## asymmetric 43.1° grain boundary (3 -15 5)/(13 -9 3) (Σ37) in L12 Al3Sc
DFT (r2SCAN) results
radius of the largest interstitial hole, to the nearest nucleus: 2.38 Å